{"formula": "GaZn3Hf4", "sg": "Pmmm, orthorhombic", "xc": "r2SCAN", "Hf 5d projected DOS at the Fermi level (states/eV per Hf atom)": 0.85, "Zn 3d projected DOS at the Fermi level (states/eV per Zn atom)": 0.011, "Ga 4s projected DOS at the Fermi level (states/eV per Ga atom)": 0.008, "Ga 4p projected DOS at the Fermi level (states/eV per Ga atom)": 0.18}
{"formula": "Zn2RhNi", "sg": "P4/mmm, tetragonal", "xc": "r2SCAN", "Ni 3d projected DOS at the Fermi level (states/eV per Ni atom)": 0.50, "Rh 4d projected DOS at the Fermi level (states/eV per Rh atom)": 0.37, "Zn 3d projected DOS at the Fermi level (states/eV per Zn atom)": 0.012}
{"formula": "Ba2AgGe3", "sg": "Fmmm", "xc": "r2SCAN", "Ba 5d projected DOS at the Fermi level (states/eV per Ba atom)": 0.22, "Ag 4d projected DOS at the Fermi level (states/eV per Ag atom)": 0.014, "Ge 4s projected DOS at the Fermi level (states/eV per Ge atom)": 0.011, "Ge 4p projected DOS at the Fermi level (states/eV per Ge atom)": 0.14}
{"formula": "Pa2GdO6", "sg": "Immm, orthorhombic", "xc": "r2SCAN", "Gd 5d projected DOS at the Fermi level (states/eV per Gd atom)": 0.055, "Gd 4f projected DOS at the Fermi level (states/eV per Gd atom)": 0.042, "Pa 6d projected DOS at the Fermi level (states/eV per Pa atom)": 0.061, "Pa 5f projected DOS at the Fermi level (states/eV per Pa atom)": 1.44, "O 2p projected DOS at the Fermi level (states/eV per O atom)": 0.017}
{"formula": "AlCrB", "sg": "Cmcm, orthorhombic", "xc": "r2SCAN", "Cr 3d projected DOS at the Fermi level (states/eV per Cr atom)": 0.73, "Al 3p projected DOS at the Fermi level (states/eV per Al atom)": 0.038, "B 2p projected DOS at the Fermi level (states/eV per B atom)": 0.025}
{"formula": "Y3Eu", "sg": "Imm2, orthorhombic", "xc": "r2SCAN", "Eu 5d projected DOS at the Fermi level (states/eV per Eu atom)": 0.41, "Eu 4f projected DOS at the Fermi level (states/eV per Eu atom)": 0.38, "Y 4d projected DOS at the Fermi level (states/eV per Y atom)": 0.53}
{"formula": "MoZr", "sg": "P4/nmm, tetragonal", "xc": "r2SCAN", "Zr 4d projected DOS at the Fermi level (states/eV per Zr atom)": 0.94, "Mo 4d projected DOS at the Fermi level (states/eV per Mo atom)": 0.56}
{"formula": "Zn3Ag2Rh", "sg": "Cmmm, orthorhombic", "xc": "r2SCAN", "Rh 4d projected DOS at the Fermi level (states/eV per Rh atom)": 0.44, "Ag 4d projected DOS at the Fermi level (states/eV per Ag atom)": 0.040, "Zn 3d projected DOS at the Fermi level (states/eV per Zn atom)": 0.007}
{"formula": "Pt7Pd2Ba3", "sg": "R-3m, rhombohedral", "xc": "r2SCAN", "Ba 5d projected DOS at the Fermi level (states/eV per Ba atom)": 0.11, "Pd 4d projected DOS at the Fermi level (states/eV per Pd atom)": 0.56, "Pt 5d projected DOS at the Fermi level (states/eV per Pt atom)": 0.59}
{"formula": "AlIn2Au4Sr2", "sg": "I4/mmm, tetragonal", "xc": "r2SCAN", "Sr 4d projected DOS at the Fermi level (states/eV per Sr atom)": 0.38, "Au 5d projected DOS at the Fermi level (states/eV per Au atom)": 0.057, "In 5s projected DOS at the Fermi level (states/eV per In atom)": 0.072, "In 5p projected DOS at the Fermi level (states/eV per In atom)": 0.51, "Al 3p projected DOS at the Fermi level (states/eV per Al atom)": 0.31}
{"formula": "Cu6Zn2Sn", "sg": "C2/m", "xc": "r2SCAN", "Cu 3d projected DOS at the Fermi level (states/eV per Cu atom)": 0.076, "Zn 3d projected DOS at the Fermi level (states/eV per Zn atom)": 0.008, "Sn 5s projected DOS at the Fermi level (states/eV per Sn atom)": 0.056, "Sn 5p projected DOS at the Fermi level (states/eV per Sn atom)": 0.41}
{"formula": "AlGaIr", "sg": "Pnma, orthorhombic", "xc": "r2SCAN", "Ir 5d projected DOS at the Fermi level (states/eV per Ir atom)": 0.21, "Ga 4s projected DOS at the Fermi level (states/eV per Ga atom)": 0.017, "Ga 4p projected DOS at the Fermi level (states/eV per Ga atom)": 0.10, "Al 3p projected DOS at the Fermi level (states/eV per Al atom)": 0.11}
{"formula": "VTa2Si6", "sg": "C222, orthorhombic", "xc": "r2SCAN", "Ta 5d projected DOS at the Fermi level (states/eV per Ta atom)": 0.68, "V 3d projected DOS at the Fermi level (states/eV per V atom)": 1.21, "Si 3p projected DOS at the Fermi level (states/eV per Si atom)": 0.11}
{"formula": "Nb3Se5", "sg": "P1, triclinic", "xc": "r2SCAN", "Nb 4d projected DOS at the Fermi level (states/eV per Nb atom)": 0.20, "Se 4p projected DOS at the Fermi level (states/eV per Se atom)": 0.030}
{"formula": "Ca2AuGa3", "sg": "Fmmm", "xc": "r2SCAN", "Ca 3d projected DOS at the Fermi level (states/eV per Ca atom)": 0.34, "Au 5d projected DOS at the Fermi level (states/eV per Au atom)": 0.099, "Ga 4s projected DOS at the Fermi level (states/eV per Ga atom)": 0.019, "Ga 4p projected DOS at the Fermi level (states/eV per Ga atom)": 0.49}
{"formula": "BaSrCuSi3", "sg": "Fmmm", "xc": "r2SCAN", "Ba 5d projected DOS at the Fermi level (states/eV per Ba atom)": 0.15, "Sr 4d projected DOS at the Fermi level (states/eV per Sr atom)": 0.18, "Cu 3d projected DOS at the Fermi level (states/eV per Cu atom)": 0.039, "Si 3p projected DOS at the Fermi level (states/eV per Si atom)": 0.15}